DFT results

Al1 I7 Te1 (P$\bar{1}$); r2SCAN+D4; mass density 4.47 g/cm3; ΔE vs. competing phases -6 meV atom⁻¹